compound; space group; functional; result
CaInSn2Te4; P2/m; r2SCAN+rVV10; states at Fermi level with spin-orbit coupling 0.32 per eV per atom
LaHfZn2; P4/mmm; DFT-r2SCAN; calculated band gap 0.00 eV